Simulation summary

LDA gives V2W3C2N3 [Pm] (+3% biaxial strain in (001), no Poisson relaxation) an average nearest-neighbor distance ⟨d_NN⟩ of 2.157 Å, a minimum first-shell distance around W of 2.170 Å and a distance from W to its farthest first-shell neighbor of 2.203 Å. SevenNet-l3i5+D3(BJ) (machine-learned potential) predicts that PbGeO4 [Cmmm] has a lowest zone-center optical phonon frequency (negative if imaginary) of 73.26 cm-1. PET-MAD-S 1.6 (machine-learned potential) gives SiSn [Pmma] (+1.5% biaxial strain in (001), no Poisson relaxation) a lowest zone-center optical phonon frequency (negative if imaginary) of 78.03 cm-1. SCAN gives TaWS4 [P-6m2] an electronic density of states near the Fermi level (within about 0.2 eV) of 0.376 states/eV per atom.